{"compound": "Co2FeSi", "space_group": "Fm-3m", "system": "(110) surface, 7.8 Å film", "method": "GGA-PBEsol", "work function Φ [eV]": 4.95}
{"compound": "Cu1 Sb1 Sr1", "space_group": "P63/mmc, no. 194", "system": "neutral vacancy on the Cu sublattice (V_Cu), vs. pure elements, 24 atoms/cell", "method": "GGA-PBEsol", "ΔE_f [eV]": 0.28}